{"compound": "chalcopyrite CuBS2", "system": "zirconium dopant on a copper site (ZrCu), sublattice concentration 1/10", "method": "DFT-r2SCAN", "remark": "doubtful: the moment doesn't fit the electron count, so bands are partly filled on this k-mesh", "net spin magnetic moment per cell [μB]": 2.628, "largest on-site spin moment [μB]": 0.970}
{"compound": "IrCaSr2", "space_group": "Pnma", "method": "DFT-PBEsol", "bulk modulus B0 [GPa]": 31}
{"compound": "ordered TiPtGe0.5Si0.5", "space_group": "R3m", "system": "neutral vacant germanium site (VGe) (site 2 of 2), vs. pure elements, 48 atoms/cell", "method": "DFT-r2SCAN", "energy of formation [eV]": 4.1}
{"compound": "MoB3", "space_group": "R-3m", "system": "S substituting for B, 1 in 24", "method": "DFT-HSE06", "DOS near EF (about ±0.4 eV) [states/eV per atom]": 0.173}